DFT results

## Lu₂AsBi (space group R-3m, No. 166), +1.2% isotropic strain within the (0001) plane
DFT-r2SCAN results
remark: without LO-TO splitting
highest zone-center phonon: 162 cm-1

## Ba₂CaPbSe₄ (space group P2/m, No. 10)
DFT-HSE06 results
remark: doubtful: it includes the strain energy of another functional's geometry
formation energy: -1.8 eV/atom

## ZnMnSn (space group P4/nmm, No. 129)
DFT-HSE06 results
remark: not the ground state; without LO-TO splitting
highest zone-center phonon: 201 cm-1

## GeSn9 (space group R3m)
DFT-r2SCAN results
lowest optical phonon at the zone centre (negative if imaginary): 27.81 cm⁻¹

## ZrTiS4 (space group P2/m)
r2SCAN+D3(BJ) results
lattice constant a: 5.761 Å
lattice constant b: 3.543 Å
lattice constant c: 6.141 Å
density: 3.542 g/cm³
mean distance to the nearest neighbour: 2.457 Å
mean distance from S to its 3 nearest neighbours: 2.492 Å

## ZrV₂C (space group P6₃/mmc, No. 194)
PET-OMat-S (machine-learned potential) results
remark: without LO-TO splitting
highest zone-center phonon: 652 cm-1

## Nb₃AuN (space group Pm-3m, No. 221)
DFT (LDA) results
formation energy: -0.8 eV/atom

## CsPSSe₂ (space group Immm, No. 71)
DFT-HSE06 results
volume: 36 Å³/atom

## Hg₆ZnS₂Se₅ (space group R3m, No. 160)
PET-OMAD-S (machine-learned potential) results
formation energy: -0.2 eV/atom

## ScHf₃N₂S₂ (space group P3m1, No. 156)
DFT-HSE06 results
volume: 14 Å³/atom

## TiSn₂Se₆ (space group C2/m, No. 12)
PBEsol+DMFT results
largest lasting moment of a d shell in the paramagnet: 0.052 μB
largest instantaneous moment of a d shell: 1.427 μB

## BaAl₂PtSi (space group I4mm, No. 107), using the BaMg₂PtSi cell parameters
DFT-r2SCAN results
resistivity times mean free path, ρλ (along c): 23.56 10⁻¹⁶ Ω m²

## Zn8Se3Te5 (space group P3m1)
DFT-r2SCAN results
formation energy: -0.6 eV/atom

## rock salt InAs, uniaxial ε_[110] = -4.5%, ε⊥ = 0
HISS results
remark: doubtful
energy relative to the unstrained cell: 20.27 meV/atom

## AlGaSnI₆ (space group R3, No. 146), uniaxial strain ∥ [1-100]: -0.5%
r2SCAN+D3(BJ) results
lattice constant a: 7.364 Å
lattice constant c: 23.43 Å
density: 4.409 g/cm³
mean distance to the nearest neighbour: 2.627 Å
shortest distance from I to its first shell of neighbours: 2.558 Å
longest distance from I to its first shell of neighbours: 2.663 Å

## TaCuAl₄ (space group P4/mmm, No. 123)
DFT-r2SCAN results
resistivity from phonons at 300 K (in the basal plane): 23.01 μΩ cm
resistivity from phonons at 300 K (along c): 21.40 μΩ cm
electron-phonon coupling constant λ: 0.477
electrons' mean free path at 300 K: 5.992 nm

## Y₂AsN (space group P4/mmm, No. 123)
DFT-HSE06 results
volume: 20 Å³/atom

## CuCd₂InSe₄ (space group Cm, No. 8)
SevenNet-0 (machine-learned potential) results
volume: 28 Å³/atom

## BaCdO₂ (space group P3₁21, No. 152)
HISS results
computed smallest direct gap: 3.676 eV

## CSe₂ (space group C222₁, No. 20)
SevenNet-l3i5+D3(BJ) (machine-learned potential) results
remark: doubtful: it relaxed to a cell whose proportions differ from the given one's by over 8%
volume: 19 Å³/atom

## SrCuTeF (space group P4/nmm)
PET-OMAD-S (machine-learned potential) results
volume: 20 Å³/atom

## Cu₂ZnSiSe₂Te₂ (space group Fmm2, No. 42), uniaxial strain ∥ [001]: +2%
HISS results
volume: 24 Å³/atom

## Si₃C (space group P-3m1, No. 164), uniaxial strain ∥ [11-20]: +2%
MEAM (force field) results
volume: 15 Å³/atom

## LiLaSe₂ (space group P-3m1, No. 164)
GW (G0W0 from HSE06) results
computed band gap: 3.0 eV

## Mo₂CuGa (space group Pmmm, No. 47), using the V₂CuGa cell parameters
DFT-r2SCAN results
remark: doubtful
lowest optical phonon at the zone centre (negative if imaginary): 37.96 cm⁻¹

## Mg₂CuInS₄ (space group I-42m, No. 121)
DFT-PBEsol results
electron effective mass: 0.18 m_e

## Ba₂Au₃Ga (space group Pmm2, No. 25)
DFT-PBEsol results
volume: 27 Å³/atom

## SeP₂O₆F₂ (space group P-3, No. 147)
SevenNet-l3i5+D3(BJ) (machine-learned potential) results
elastic constant C44: 18.73 GPa
Poisson's ratio (Hill average): 0.208

## Ba₈SbP₃ (space group Amm2, No. 38)
DFT-r2SCAN results
density: 4.798 g/cm³
mean distance to the nearest neighbour: 3.332 Å
lattice constant a: 7.114 Å
lattice constant b: 7.103 Å
lattice constant c: 17.99 Å
mean distance from Sb to its 9 nearest neighbours: 3.597 Å

## Zn₂HgAsI₃ (space group Pm, No. 6), +0.8% isotropic strain within the (010) plane
DFT-PBEsol results
volume: 34 Å³/atom

## HfNiGe (space group Pnma, No. 62)
vdW-DF2 results
computed band gap: 0.0 eV

## Ru₅Ge₂Si₃ (space group P4/mmm, No. 123)
WC results
density of states within about 0.2 eV of the Fermi level: 0.146 states/eV per atom